Simulation summary

r²SCAN gives Ta3W3Ti2 (space group Immm, orthorhombic) (at a pressure of 12 GPa) an electronic density of states near the Fermi level (within about 0.2 eV) of 0.965 states/eV per atom. GGA-PBEsol gives RuAg2Cu3 (space group P3m1, trigonal) (+2.4% (0001) biaxial strain) an electronic density of states near the Fermi level (within about 0.2 eV) of 0.647 states/eV per atom, a degree of spin polarisation around EF of 3.00 % and an average in-plane stress (tensile positive) of 6.733 GPa. LDA predicts that Ag2CuIn4 (space group C2/m) (at 1 GPa) has an electronic density of states near the Fermi level (within about 0.2 eV) of 0.373 states/eV per atom. r²SCAN gives Zr2CuGa3 (space group R-3m, rhombohedral) an electronic density of states near the Fermi level (within about 0.2 eV) of 0.495 states/eV per atom. LDA predicts that SrNiS3 (space group P6_3/mmc, hexagonal) has an electronic density of states near the Fermi level (within about 0.2 eV) of 0.375 states/eV per atom. GGA-PBEsol predicts that ordered Sn0.5Ge0.125Si0.375 (space group Cm, monoclinic) ((001) in-plane biaxial strain of +1.6%, no out-of-plane cell relaxation) has an electronic density of states near the Fermi level (within about 0.2 eV) of 0.067 states/eV per atom, a strain energy of 5.298 meV/atom and an average in-plane stress (tensile positive) of 2.035 GPa. vdW-DF3-opt1 predicts that ordered Cs1.5Rb1.5Bi (space group P3m1, trigonal) has an electronic density of states near the Fermi level (within about 0.2 eV) of 0.729 states/eV per atom. GGA-PBEsol gives Ta2Nb2VN5 (space group P-6m2, hexagonal) (-1.5% (0001) biaxial strain) an electronic density of states near the Fermi level (within about 0.2 eV) of 0.090 states/eV per atom, a strain energy of 11.88 meV/atom and an average in-plane stress (tensile positive) of -12.48 GPa. BLYP gives MgCa (space group Pm-3m) an electronic density of states near the Fermi level (within about 0.2 eV) of 0.882 states/eV per atom, a GH of 13.87 GPa, an E_Hill of 34.48 GPa, a c11 of 31.61 GPa, a c12 of 17.74 GPa and a c44 of 21.98 GPa. LDA gives Sc4BiSe3 (space group Pmmm, orthorhombic) an electronic density of states near the Fermi level (within about 0.2 eV) of 0.581 states/eV per atom. OFR2 gives CaYAg2Ga4 (space group Amm2, orthorhombic) (under uniaxial strain of -4.5% in the [100] direction, other dimensions fixed) an electronic density of states near the Fermi level (within about 0.2 eV) of 0.285 states/eV per atom. SOGGA predicts that TaGe2 (space group C2/m) has an electronic density of states near the Fermi level (within about 0.2 eV) of 0.521 states/eV per atom. GGA-PBEsol predicts that Mo3GeSi5 (space group I4mm, tetragonal) has an electronic density of states near the Fermi level (within about 0.2 eV) of 0.093 states/eV per atom. GGA-PBEsol gives ZnNi5 (space group Cmmm, orthorhombic) (at the lattice parameters of MgNi5) an electronic density of states near the Fermi level (within about 0.2 eV) of 1.324 states/eV per atom, a degree of spin polarisation around EF of -61.80 %, a maximum atom-resolved spin moment of 0.438 μ_B, an E_MAE (easy axis > 0) of -0.012 meV/atom, a MCA energy density (+ easy axis, − easy plane) of -0.179 MJ/m³ and an orbital magnetic moment of the most magnetic element of 0.033 μ_B. optB86b-vdW+SOC predicts that NbCo2Pt (space group P4/mmm, tetragonal) has an electronic density of states near the Fermi level (within about 0.2 eV) of 0.536 states/eV per atom, a maximum atom-resolved spin moment of 0.485 μ_B and a maximum on-site orbital magnetic moment (absolute value) of 0.023 μ_B. WC gives Ca2CuO3 (space group Immm, orthorhombic) (at a pressure of 20 GPa) an electronic density of states near the Fermi level (within about 0.2 eV) of 0.109 states/eV per atom. GGA-PBEsol predicts that WCu (space group Pmma, orthorhombic) has an electronic density of states near the Fermi level (within about 0.2 eV) of 0.608 states/eV per atom and an average vF of 4.588 10⁵ m/s. BEEF-vdW predicts that SnV4CGe4 (space group I-4m2, tetragonal) (at the lattice parameters of SnSi4CGe4) has an electronic density of states near the Fermi level (within about 0.2 eV) of 0.953 states/eV per atom, a degree of spin polarisation around EF of 26.70 % and a maximum atom-resolved spin moment of 1.836 μ_B. GGA-PBEsol predicts that Fe5SbAs3 (space group Imm2, orthorhombic) (shear strain of +6.75% between the [001] and [100] directions) has an electronic density of states near the Fermi level (within about 0.2 eV) of 0.812 states/eV per atom, a degree of spin polarisation around EF of -23.15 %, a maximum atom-resolved spin moment of 1.919 μ_B, a strain energy of 14.34 meV/atom and a tangential stress of 4.990 GPa. HSE predicts that La3Mn2N3P2 (space group I4/mmm, tetragonal) has an electronic density of states near the Fermi level (within about 0.2 eV) of 0.094 states/eV per atom, a degree of spin polarisation around EF of 12.63 % and a maximum atom-resolved spin moment of 2.263 μ_B. LDA gives Cr2FeGaN (space group P4/mmm, tetragonal) (+2.4% (001) biaxial strain) an electronic density of states near the Fermi level (within about 0.2 eV) of 0.919 states/eV per atom, a degree of spin polarisation around EF of -4.24 %, a maximum atom-resolved spin moment of 1.007 μ_B, an E_MAE (easy axis > 0) of -0.004 meV/atom, a MCA energy density (+ easy axis, − easy plane) of -0.057 MJ/m³ and an orbital magnetic moment of the most magnetic element of 0.063 μ_B. r2SCAN+rVV10 predicts that V3Co (space group Pm-3n, cubic) has an electronic density of states near the Fermi level (within about 0.2 eV) of 0.636 states/eV per atom. HSEsol gives Heusler Ni2CuSn (shear strain of +1.5% between the [110] and [001] directions) an electronic density of states near the Fermi level (within about 0.2 eV) of 0.357 states/eV per atom, an average vF of 9.283 10⁵ m/s, a strain energy of 0.951 meV/atom and a tangential stress of 1.623 GPa. mBEEF predicts that KRuF2Cl2 (space group P4/mmm) has an electronic density of states near the Fermi level (within about 0.2 eV) of 0.440 states/eV per atom, a degree of spin polarisation around EF of -99.63 % and a maximum atom-resolved spin moment of 0.838 μ_B.